DFT results

When Er-doped antipolar orthorhombic Pbca ZrO₂ with 6.25% Er on the cation sites and 1.56% charge-compensating O vacancies on the O sites (clamped to the polar phase's (001) plane at +2% biaxial strain, in its own lowest orientation, one quasi-random Zr30Er2O63 cell) is calculated with r2SCAN+rVV10, the effective coordination number (ECN) of Er is 6.4, the average length of bonds to Er is 2.264 Å, the effective coordination number (ECN) of Zr is 6.7, the average length of bonds to Zr is 2.159 Å, the effective coordination number (ECN) of O is 3.4 and the average length of bonds to O is 2.162 Å.